C22H24S2 (P-1, No. 2), pressure: 2 GPa
functional: rVV10
remark: doubtful
directionally averaged hole effective mass (harmonic mean): 1.982 m0